Simulation summary

Within B3LYP, Cu16Al16SiTe16S15 [P1] (non-spin-polarized) is found to have a density ρ of 4.31 g/cm3.
Within r²SCAN, Zr18Sn6Si3O [Amm2] (non-spin-polarized) is found to have a density ρ of 6.80 g/cm3, an energy of cohesion of 5.77 eV per atom and a D(E_F) of 0.30 per eV per atom.
CsSc10Te12 [P21/m] was studied in r²SCAN, where its density ρ equals 5.03 g/cm3, its formation energy with respect to competing phases equals 6 meV/atom, its energy of cohesion equals 4.37 eV per atom and its D(E_F) equals 0.58 per eV per atom.
Within r²SCAN+rVV10, Rb7Al6Si6 [I4mm] is found to have a density ρ of 2.47 g/cm3, a formation energy with respect to competing phases of 61 meV/atom, an energy of cohesion of 3.07 eV per atom and a D(E_F) of 0.32 per eV per atom.
Within r²SCAN, Ag2Be3O4 [R-3m] is found to have a density ρ of 5.74 g/cm3, a formation energy with respect to competing phases of 200 meV/atom and an energy of cohesion of 5.00 eV per atom.
Within r²SCAN+rVV10, Ge [P2/m] is found to have a density ρ of 5.30 g/cm3, a formation energy with respect to competing phases of 41 meV/atom, an energy of cohesion of 4.02 eV per atom and a D(E_F) of 0.04 per eV per atom. As measured, Ge (Fd-3m) has a density of 5.33 g/cm³ (300 K) and a cohesive energy of 374.5 kJ/mol (heat of sublimation).
Within r²SCAN, Na28Li4Cu [P4mm] (non-spin-polarized) is found to have a density ρ of 1.08 g/cm3, an energy of cohesion of 1.18 eV per atom and a D(E_F) of 0.424 per eV per atom.
Hf9Ta7N24 [Pm] was studied in r²SCAN, where its density ρ equals 12.64 g/cm3, its formation energy with respect to competing phases equals 116 meV/atom, its energy of cohesion equals 7.16 eV per atom and its D(E_F) equals 0.12 per eV per atom.
(As4S5)(S8)3 [P1] was studied in r²SCAN+rVV10, where its density ρ equals 2.29 g/cm3, its formation energy with respect to competing phases equals 29 meV/atom and its energy of cohesion equals 3.10 eV per atom.
Within r²SCAN, Li2CaNi3O8 [P4332] is found to have a density ρ of 4.22 g/cm3, a formation energy with respect to competing phases of 23 meV/atom and an energy of cohesion of 4.59 eV per atom.
Within r²SCAN+rVV10, Ge3Mo2O12 [P21/c] is found to have a density ρ of 5.65 g/cm3, a formation energy with respect to competing phases of 56 meV/atom and an energy of cohesion of 5.37 eV per atom.
Within r²SCAN, Sc9Al4N6 [C2/m] is found to have a density ρ of 3.68 g/cm3, a formation energy with respect to competing phases of 72 meV/atom, an energy of cohesion of 5.68 eV per atom and a D(E_F) of 0.33 per eV per atom.